compound  space group  theory  result
(010) Zn₁₆Cd₁₆OTe₃₁ surface  Cmm2  r²SCAN  γ_surf 0.5 J m⁻²
Hf5In7Ga5Sn3  F222  DFT-LDA  modulus of rigidity (G) 62 GPa; Young's modulus 155 GPa
Cu₃Gd₁₂BaO₂₃F  P1  HSE  volume per atom 14 Å^3/atom
Ir₁₂Pa₄K₅Si₁₂  Cmmm  r2SCAN+rVV10  volume per atom 23 Å^3/atom